DFT results

- zinc metavanadate (space group Pbcn), N at the O position, 8d site (0.08, 0.12, 0.6): r2SCAN with HSE06 band edges (remark: further charges may be stable) E_ZPL (electron capture, initial charge 0) 2.00 eV, relaxation energy for electron capture in charge state 0 0.77 eV, average phonon energy ⟨ħω⟩ for electron trapping at a defect of charge 0 77 meV, lower-bound Huang-Rhys factor for capture of an electron by the defect with charge 0 10.0, classical energy barrier to non-radiative electron capture by the defect in charge state 0 0.50 eV, luminescence peak if a centre of charge 0 captures an electron radiatively 1.23 eV
- Sr4SnSe5 (1 1 0) (space group I4), top layer SnSe, then SrSe, from the bulk band edges: r2SCAN+rVV10 ionization potential (IP) 5.3 eV
- molybdenite (molybdenum(IV) sulfide) (space group P63/mmc), P at the S position next to a Mo vacancy defect: HSE06 (remark: P_S–v_Mo(0) can rearrange into a lower defect; P_S–v_Mo(-1) can rearrange into a lower defect; P_S–v_Mo can rearrange into a lower defect) charge-state transition level (0/−1) referenced to the VBM 0.30 eV, charge-state transition level (0/−1) under the CBM 1.14 eV
- HfCoGa (11-20) (space group P-62m), top layer 2 Ga, then 3 Co: r2SCAN work function Φ 4.3 eV
- HfZrAu4 (space group P4/mmm), (100) surface, ending in half a plane of ZrAu2 over HfAu2: r2SCAN work function Φ 4.2 eV
- tellurium dioxide (1 1 0) (space group Pmc21), top layer O, then TeO: r2SCAN+rVV10 specific surface energy 0.5 J/m2
- Ba3Rh4Ge4 (space group I-43m), Ge and Rh on each other's sites, charge: 0: r2SCAN formation energy of a pair of neighbouring anti-site defects 1.92 eV
- Ba2CuGa (space group R3m): r2SCAN+rVV10 E_exfol 28.3 meV/Å^2, E_exfoliation 123 meV/atom, monolayer density of states at the Fermi level 0.20 per eV per atom, valence–conduction band overlap in the monolayer 0.23 eV, monolayer work function 2.41 eV